{"formula": "Cu7Ni", "sg": "Fm-3m", "xc": "EAM (force field)", "B_0 [GPa]": 137}
{"formula": "Sr4Bi2O", "sg": "I4/mmm", "xc": "SevenNet-0 (machine-learned potential)", "B_0 [GPa]": 35}
{"formula": "Fe4PtNi3", "sg": "Cmmm", "xc": "EAM (force field)", "B_0 [GPa]": 157}
{"formula": "CuY₂RbS₄", "sg": "Cmcm", "xc": "PBEsol", "B_0 [GPa]": 59}